{"formula": "Ru(0001) slab with an ordered (2×2) overlayer of O adatoms in threefold hcp positions (¼ monolayer)", "case": "surface O atom (bonded to 3 Ru, and to Hf of the adsorbate; 0.1 Å above the adsorbate-free surface's top heavy atom) beside intact adsorbed HfCp2Cl2, coverage 0.99 per nm²", "xc": "r²SCAN+rVV10", "smallest bond length d(O–Ru) [angstrom]": 2.04, "d_max(O–Ru) [angstrom]": 2.13, "distance from surface O to the bonded Hf atom of the adsorbate [angstrom]": 2.13}